Ag4Cd2SiGeS8 (Pm) | HSE06 | theoretical VBM–CBM gap 2.04 eV
FeNb2S6 (C2/m), sheet, 1 layer | rVV10 | density of states within about 0.2 eV of the Fermi energy 0.311 states/eV per atom | DOS spin polarization near EF -42.53 % | maximum site-projected spin moment 2.180 μ_B